- MoNiSiGe [Pmm2]: DFT-PBEsol (remark: doubtful: it includes the strain energy of another functional's geometry) formation energy from the elements -0.2 eV per atom
- SnSiC2 [P3m1]: GLLB-SC hole eff. mass (directional harmonic avg.) 0.466 m₀